Calculated properties

| Compound | Space group | Theory | Remark | Formation energy from the elements [eV/atom] |
|---|---|---|---|---|
| HfAu4Ag | C2/m | HSE06 hybrid DFT | doubtful: it includes the strain energy of another functional's geometry | -0.28 |